DFT results

slab of GaN with SiO2-covered polar faces, Ga atom (bonded to 3 N at 1.93 to 1.94 Å and 1 O at 1.94 Å; 0.9 Å into the GaN from the interface at the Ga face (0001) of GaN) in a stack by HSE06 (remark: one small model of the interface) -> IAO partial charge on Ga in the ground state 0.96 e
pseudomorphic Al0.25Ga0.75N on GaN(0001), Ga atom (bonded to 4 N at 1.94 to 1.96 Å; 3.4 Å from the defect's centre; 1.6 Å into the Al0.25Ga0.75N from the interface at the Ga face (0001) of GaN) at interstitial H (charge +1; 2.7 Å into the Al0.25Ga0.75N from the interface at the Ga face (0001) of GaN) in a stack by HSE06 (remark: one small model of the interface; the alloy is an ordered stand-in) -> IAO partial charge on Ga in the ground state 0.86 e